{"compound": "MgTa2O6", "space_group": "P42/mnm", "method": "DFT-PBEsol", "ΔH_f [eV per atom]": -2.95}